Calculated properties

- reaction MoO(PhEt)* → Mo(PhEt)* + O* on Mo(111), PhEt: ethylbenzene: rev-vdW-DF2 breaking Mo-O bond distance at the TS 3.56 Å, magnitude of the imaginary frequency at the transition state in the rigid-slab approximation 103 cm-1, total net Bader charge of the adsorbed species in the TS geometry -1.69 e, ZPE(TS) − ZPE(reactant state) -0.02 eV